Simulation summary

near-interface N_O in an a-HfO2/a-In3GaZn2O8 stack (0.5 Å into the amorphous In3GaZn2O8 from interface 1, at a site bonded to 1 Ga + 1 Hf + 1 Zn) was studied in r2SCAN meta-GGA (remark: one site in one model; includes a wider rearrangement of the stack; not converged with the cell's size; its depth differs with its charge; the same calculation in HSE06 missed its lab check), where its effective correlation energy U (charge +4) equals -0.62 eV and its effective correlation energy U (charge +3) equals 0.44 eV. the reaction CH3CH2OH* → CH2CH2OH* + H* on Ru(0001) precovered with 1.9 (Cp) per nm² (1.59 nm² cell) was studied in r2SCAN+rVV10//rev-vdW-DF2 (remark: the same calculation in rev-vdW-DF2 missed its lab check on clean surfaces' barriers), where its activation barrier from the adsorbed reactant equals 0.70 eV and its reverse activation barrier from the separately adsorbed products equals 1.05 eV. AlN:Mg,Sn (25 and 25 cat%, respectively), layered hexagonal structure with the layers fixed flat (stress-free, one quasi-random Al24Mg12Sn12N48 cell) was studied in DFT (PBEsol) (remark: the same calculation in HSE06 missed its lab check), where its theoretical band gap (counting any defect levels) equals 0.7 eV. a perovskite (BaZrO3)_8 cell with Zr occupying 1 of the Ba positions and 1 more left vacant (lowest arrangement found, stress-free, space group Pmm2, pseudocubic axes a ≤ b ≤ c, single domain at 0 K and fixed strain) was studied in DFT (PBEsol) (remark: the same calculation in r2SCAN+rVV10 missed its lab check; the cell is polar, so this may be a frozen ferroelectric's response), where its mean static permittivity equals 35.2, its static permittivity along a equals 31.5, its static permittivity along b equals 37.5 and its static permittivity along c equals 36.6. Within RPBE on r2SCAN+rVV10 geometries, (001)-oriented polar orthorhombic HfO2 (space group Pca2_1) between short-circuited titanium-terminated TiN(111) electrodes (8 cation planes thick, rock-salt TiN strained to fit the film, abrupt single-domain model, polarization counted from cubic fluorite, with 1/2 O added for each outermost cation at its top interface, polarized toward the top interface) (remark: not checked against measurements) is found to have a shift of the top interface's electron barrier from the stoichiometric interface's of -0.35 eV. Within r2SCAN+rVV10 on rev-vdW-DF2 geometries, an ordered monolayer of the amine C10H6F17N (R-NH2 → RNH2*, R = 1H,1H,2H,2H-perfluorodecyl) on clean Ir(111) (3.14 molecules per nm², 2 per cell) (remark: not checked against measurements) is found to have a work function of the uncoated surface of 5.65 eV. Within r2SCAN+rVV10, the reaction S-S + HCl → S-Cl + H-S of one molecule with one S-S bond in amorphous GeS2 (at one 2.06 Å bond picked as typical, with the attacked S bonded to 1 S and 1 Ge, and the leaving S to 1 S and 1 Ge at an angle of 95° to the bond) (remark: this method missed its lab check on reaction energies; a learned potential made the glass) is found to have a free energy of reaction (each gas at 1 bar, 25 °C) of 0.82 eV, a free energy of reaction (each gas at 1 bar, 400 °C) of 1.30 eV and a free energy of reaction (each gas at 1 bar, 900 °C) of 1.91 eV. Within optB88-vdW//rev-vdW-DF2, the reaction MoO2(acac)2(g) + 1/2 CH3OH(g) → Mo(s) + 13/2 CO(g) + 4 CH4(g) (acac: acetylacetonate) (remark: this method missed its lab check, putting depositions too far uphill) is found to have an electronic reaction energy of 6.90 eV, a reaction free energy with each gas at 1 bar (200 °C) of -0.29 eV, a reaction free energy with each gas at 1 bar (300 °C) of -1.63 eV and a reaction free energy with each gas at 1 bar (400 °C) of -2.96 eV. Within RPBE//r2SCAN+rVV10, the reaction Cl(g) → Cl(surface) on Cl/CoSi2(111) (Si-Co-Si trilayer termination) at 3.6 Cl nm⁻², from the clean surface (1.10 nm² cell) (remark: not checked against measurements) is found to have a mean reaction energy (from zero up to this coverage) of -2.84 eV. Antisite indium on the phosphorus sublattice in zinc-blende indium phosphide (in its lowest form at each charge) was studied in r2SCAN meta-GGA (remark: the spin is unsure), where its lowest principal value of the elastic dipole (positive if it expands the crystal) (charge 0) equals 5.7 eV, its middle principal value of the elastic dipole (positive if it expands the crystal) (charge 0) equals 6.9 eV and its highest principal value of the elastic dipole (positive if it expands the crystal) (charge 0) equals 11.5 eV. Within HSE06 on r2SCAN geometries, an O atom (bonded to 3 Ga and 1 Zn at 1.82 to 2.14 Å) in amorphous indium gallium zinc oxide with an atomic ratio of In:Ga:Zn = 1:4:1 (defect-free, quenched sample 5) (remark: such values missed their lab check; a learned potential made the glass) is found to have a quadrupole coupling C_Q of ¹⁷O of -3.26 MHz. Mo segregant at the Ti-terminated Ir(111)/TiN(111) coincidence interface (substituting on the most compressed Ir site, one solute atom per 1.02 nm², matched at 16:13 surface cells, rotated by 13.9°, TiN strained by 0.8% and 0.8%) was studied in r2SCAN meta-GGA (remark: not checked against measurements; an idealized interface, with no sites tried inside the TiN), where its segregation energy from a substitutional site in bulk Ir (negative if bound) equals 0.27 eV. A platinum interstitial in alpha-alumina (net spin 0 μB at charge 0 and 1 μB at charge -1, in a metastable form at charge 0) was studied in DD-r2SCAN (remark: one charge is never the lowest (negative U); one vibration describes it poorly; from an extrapolated curve; such barriers missed their lab check, and real ones can be far lower), where its classical capture barrier from the configuration-coordinate curves (electron capture at charge 0) equals 0.00 eV and its Marcus capture barrier (electron capture at charge 0) equals 0.02 eV. Within r2SCAN-D4//ωB97X-D3(BJ), the gas-phase ligand exchange Ir(EtCp)(CO)2 + AlCl3 → IrCl(CO)2 + Al(EtCp)Cl2 (remark: not checked against measurements) is found to have a reaction enthalpy at 298 K of 133.3 kJ/mol. an M-phase (P21/c) Hf0.5Zr0.5O2 (001) film with 6 layers of metal ions and vacuum on both sides (Hf and Zr in alternate planes, 2×1 cell, bare, doped with 1 Sr for Hf and 1 O vacancy per 53 Å² cell, dopants in the outermost cation layer at the face with the lower vacuum level before doping) was studied in PBEsol on r2SCAN+rVV10 geometries (remark: the same calculation in r2SCAN+rVV10 missed its lab check; includes a lasting rearrangement of the host), where its segregation energy from the film's middle (negative if favorable) equals -2.406 eV per Sr. Within r2SCAN meta-GGA, a self-supporting film (orientation (100), thickness 1.18 nm) of AlMo3 (space group Pm-3n, #223) (9 atomic layers, both faces Al/Mo-terminated, 300 K, current along the less conductive in-plane <100> axis) (remark: not checked against measurements) is found to have a ballistic conductance per width (Fermi level shifted by -0.2 eV) of 9.84 G₀/nm, a ballistic conductance per width (Fermi level shifted by -0.1 eV) of 9.38 G₀/nm, a ballistic conductance per width (Fermi level shifted by +0.1 eV) of 8.63 G₀/nm and a ballistic conductance per width (Fermi level shifted by +0.2 eV) of 9.21 G₀/nm. A copper-for-yttrium substitution in bixbyite yttrium oxide (charge +2, spin 1, on the Y site with 6 O at a mean 2.28 Å, about C1 symmetry, nucleus: O with 1 Cu at 1.88 Å and 3 Y at 2.29 to 2.40 Å, 3.05 Å from the atom with the most spin) was studied in r2SCAN on HSE06 geometries (remark: a lower, rearranged state exists; in a test radical the isotropic part was over 25% off the all-electron value), where its isotropic ¹⁷O hyperfine coupling a equals -1.67 MHz and its axial ¹⁷O hyperfine coupling b (A∥ = a + 2b) equals -2.58 MHz. gaseous RhBr(CO)2 (name: bromodicarbonylrhodium) was studied in G0W0@ωB97X-D3(BJ)//ωB97X-D3(BJ) (remark: not checked against measurements), where its binding energy of occupied level 1 (counted from the highest, with levels of like energy grouped) equals 9.4 eV, its binding energy of occupied level 2 (counted from the highest, with levels of like energy grouped) equals 9.5 eV, its binding energy of occupied level 3 (counted from the highest, with levels of like energy grouped) equals 9.7 eV, its binding energy of occupied level 4 (counted from the highest, with levels of like energy grouped) equals 10.7 eV, its binding energy of occupied level 5 (counted from the highest, with levels of like energy grouped) equals 11.2 eV and its binding energy of occupied level 6 (counted from the highest, with levels of like energy grouped) equals 11.2 eV. Within LAK on r2SCAN geometries, an O atom (bonded to 3 Ga; 3.89 Å from the defect) at interstitial H (charge +1; as a hydroxyl; nearest metals Ga at 2.5 Å, Ga at 2.5 Å, Ga at 2.8 Å, Ga at 2.9 Å and Ga at 3.2 Å) in amorphous Ga2O3 (remark: such values missed their lab check; a learned potential made the glass; includes a lasting rearrangement of the glass) is found to have a quadrupole coupling C_Q of ¹⁷O of 4.17 MHz. Within B3LYP-D4/C-PCM, the third transition state in the aqueous oxidation of the Ge-Ge bond of Ge(OH)F2-GeH3 (a cluster model of germanium) by H2O2 (3 further explicit waters, etchant at 1 mol/L, multistep oxidation; at this point: Ge-O forms, O-O breaks and 3 H transfers) is found to have a Ge-Ge distance (bond to the leaving group) of 4.826 Å, a magnitude of the imaginary frequency of 500 cm-1, a Ge-O distance (forming bond) of 2.409 Å and an angle between the forming bond and the bond to the leaving group of 24 degrees. Within r2SCAN meta-GGA, monoclinic (P21/c) Hf0.5Zr0.5O2 with C on 3.12% of the anion sites and compensating vacancies on 3.12% of the O sites (stress-free, one quasi-random Hf16Zr16C2O60 cell) is found to have a mean static permittivity (at fixed strain) of 18.9, a lowest principal static permittivity (at fixed strain) of 16.5, a middle principal static permittivity (at fixed strain) of 19.8 and a highest principal static permittivity (at fixed strain) of 20.5. Within r2SCAN ΔSCF on HSE06 geometries, an O atom (bonded to 2 Si at 1.63 Å with an angle of 129°; 2.8 Å from the defect's centre; 2.1 Å into the amorphous SiO2 from the interface) at an O dangling bond (backed by one Si) with added OH (charge 0; 3.0 Å into the amorphous SiO2 from the interface) in a stack of SiO2 on Si(001) (remark: atoms' shifts narrowly missed their lab check; one small model of the interface) is found to have a core-level O 1s binding-energy shift (relative to the mean line inside the amorphous SiO2 without the defect) of -0.50 eV. A neutral Sb atom on As's site in clean GaAs(110) (ε∥ = +3.0%) (1.44 nm² cell) was studied in RPBE//r2SCAN+rVV10 (remark: r2SCAN+rVV10 missed its lab check), where its segregation energy from the sixth atomic layer to the top atomic layer (negative if favourable) equals -0.32 eV, its segregation energy from the sixth atomic layer to the second atomic layer (negative if favourable) equals -0.05 eV, its segregation energy from the sixth atomic layer to the third atomic layer (negative if favourable) equals -0.07 eV and its segregation energy from the sixth atomic layer to the fourth atomic layer (negative if favourable) equals -0.01 eV. Within RPBE//rev-vdW-DF2, the Rh(hfac)(CO)2* → Rh(hfac)(CO)* + CO* step on a rhodium(111) surface precovered with 23.5 boron atoms per nm² (1.57 nm² cell, hfac: hexafluoroacetylacetonate) (remark: the surface itself rearranges; the layer has a lower arrangement that the search missed; the barrier may be too high, as the path starts above the reactants' lowest state; the search may have missed a lower arrangement of the layer) is found to have an activation barrier from the adsorbed reactant of 0.83 eV.